DFT results

Crystal & Symmetry & Functional & Result \\
\hline
Zn2P2Se6 & R-3 & r2SCAN & holes' distance to the next band at their edge 0.63 eV; electrons' least distance to the next band, among the states near their edge 0.69 eV; holes' least distance to the next band, among the states near their edge 0.34 eV; mean hole mass within the layers in r2SCAN 0.50 mₑ \\
Al2CO & Pmc2_1 & r2SCAN & holes' distance to the next band at their edge 0.62 eV; least vertical distance from the electrons' band to the next, near its edge 0.46 eV; holes' least distance to the next band, among the states near their edge 0.29 eV \\
Lu2CCl2 & R-3m & r2SCAN+rVV10 & holes' distance to the next band at their edge 0.00 eV; electrons' least distance to the next band, among the states near their edge 3.45 eV; holes' least distance to the next band, among the states near their edge 0.00 eV; distance from the electrons' edge to the other spin's 0.00 eV; distance from the holes' edge to the other spin's 0.00 eV; mean electron mass within the layers 0.34 mₑ \\
CdZnGe2O6 & Pbca & r2SCAN & holes' distance to the next band at their edge 0.00 eV; electrons' least distance to the next band, among the states near their edge 0.55 eV; holes' least distance to the next band, among the states near their edge 0.00 eV; distance from the electrons' edge to the other spin's 0.00 eV; distance from the holes' edge to the other spin's 0.00 eV \\
RbHgSeBr & C222_1 & r2SCAN+rVV10 & holes' distance to the next band at their edge 0.04 eV; electrons' least distance to the next band, among the states near their edge 1.07 eV; holes' least distance to the next band, among the states near their edge 0.01 eV; distance from the electrons' edge to the other spin's 0.00 eV; distance from the holes' edge to the other spin's 0.00 eV \\
KMnSb & P4/nmm & r2SCAN & holes' distance to the next band at their edge 0.00 eV; electrons' least distance to the next band, among the states near their edge 0.00 eV; holes' least distance to the next band, among the states near their edge 0.00 eV \\
Nb2O3Br3 & C2 & r2SCAN+rVV10 & holes' distance to the next band at their edge 1.60 eV; electrons' least distance to the next band, among the states near their edge 0.22 eV; holes' least distance to the next band, among the states near their edge 0.98 eV; electron mass in the lightest direction within the layers 0.35 mₑ; ratio of the heaviest to the lightest electron mass within the layers 5.7 \\
BaLaFeO4 & I4mm & r2SCAN & holes' distance to the next band at their edge 0.96 eV; electrons' least distance to the next band, among the states near their edge 0.00 eV; holes' least distance to the next band, among the states near their edge 0.56 eV \\
CsCaICl2 & Cmcm & r2SCAN+rVV10 & holes' distance to the next band at their edge 0.12 eV; electrons' least distance to the next band, among the states near their edge 0.08 eV; holes' least distance to the next band, among the states near their edge 0.00 eV; distance from the electrons' edge to the other spin's 0.00 eV; distance from the holes' edge to the other spin's 0.00 eV; mean mass of the heavier carrier 1.09 mₑ \\
MnSb2O4 & P4_2/mbc & r2SCAN & holes' distance to the next band at their edge 0.00 eV; electrons' least distance to the next band, among the states near their edge 0.00 eV; holes' least distance to the next band, among the states near their edge 0.00 eV; distance from the electrons' edge to the other spin's 0.00 eV; distance from the holes' edge to the other spin's 0.00 eV \\
CaIn2Te4 & R-3m & r2SCAN+rVV10 & holes' distance to the next band at their edge 0.00 eV; electrons' least distance to the next band, among the states near their edge 0.84 eV; holes' least distance to the next band, among the states near their edge 0.00 eV \\
YSc2Se3Cl3 & Pmmn & r2SCAN+rVV10 & holes' distance to the next band at their edge 0.40 eV; electrons' least distance to the next band, among the states near their edge 0.00 eV; holes' least distance to the next band, among the states near their edge 0.30 eV; distance from the electrons' edge to the other spin's 0.00 eV; distance from the holes' edge to the other spin's 0.00 eV; mean hole mass within the layers 0.43 mₑ \\
AgP8I & Pc & r2SCAN & holes' distance to the next band at their edge 0.61 eV; electrons' least distance to the next band, among the states near their edge 0.22 eV; holes' least distance to the next band, among the states near their edge 0.50 eV; distance from the electrons' edge to the other spin's 0.00 eV; distance from the holes' edge to the other spin's 0.00 eV; mean mass of the heavier carrier 0.39 mₑ \\
Aurivillius-phase SrBi2Ta2O9 & Cmc2_1 & r2SCAN & holes' distance to the next band at their edge 0.00 eV; electrons' least distance to the next band, among the states near their edge 0.07 eV; holes' least distance to the next band, among the states near their edge 0.00 eV; distance from the electrons' edge to the other spin's 0.00 eV; distance from the holes' edge to the other spin's 0.00 eV \\
K2SrNb2O7 & I4/mmm & a calculation of effective masses (r2SCAN on HSE06's structure, without spin-orbit coupling) & holes' distance to the next band at their edge 0.03 eV; electrons' least distance to the next band, among the states near their edge 0.07 eV; holes' least distance to the next band, among the states near their edge 0.00 eV \\
Zr2I3Br & Pmn2_1 & r2SCAN+rVV10 & holes' distance to the next band at their edge 0.40 eV; electrons' least distance to the next band, among the states near their edge 0.00 eV; holes' least distance to the next band, among the states near their edge 0.18 eV; mean mass of the heavier carrier 1.12 mₑ \\
LiLa4AgO8 & Cmmm & r2SCAN & holes' distance to the next band at their edge 0.02 eV; electrons' least distance to the next band, among the states near their edge 3.62 eV; holes' least distance to the next band, among the states near their edge 0.00 eV; distance from the electrons' edge to the other spin's 0.00 eV; distance from the holes' edge to the other spin's 0.00 eV \\
KMnP & P4/nmm & r2SCAN & holes' distance to the next band at their edge 0.00 eV; electrons' least distance to the next band, among the states near their edge 0.00 eV; holes' least distance to the next band, among the states near their edge 0.00 eV \\
Ge2SiH & R-3m & r2SCAN+rVV10 & holes' distance to the next band at their edge 0.00 eV; electrons' least distance to the next band, among the states near their edge 0.37 eV; holes' least distance to the next band, among the states near their edge 0.00 eV; distance from the electrons' edge to the other spin's 0.00 eV; distance from the holes' edge to the other spin's 0.00 eV; mean electron mass within the layers 0.10 mₑ \\
SiS2 & P-4m2 & r2SCAN & holes' distance to the next band at their edge 1.80 eV; least vertical distance from the electrons' band to the next, near its edge 0.50 eV; holes' least distance to the next band, among the states near their edge 1.67 eV \\
Tl2FeIF4 & P21/c & r2SCAN & holes' distance to the next band at their edge 0.00 eV; electrons' least distance to the next band, among the states near their edge 0.19 eV; holes' least distance to the next band, among the states near their edge 0.00 eV \\
MgAl2Te4 & R-3m & r2SCAN+rVV10 & holes' distance to the next band at their edge 0.18 eV; electrons' least distance to the next band, among the states near their edge 0.17 eV; holes' least distance to the next band, among the states near their edge 0.00 eV; complexity factor of the electrons 8.4 \\
KMn2SbSe & C2/m & r2SCAN+rVV10 & holes' distance to the next band at their edge 0.71 eV; electrons' least distance to the next band, among the states near their edge 0.06 eV; holes' least distance to the next band, among the states near their edge 0.30 eV \\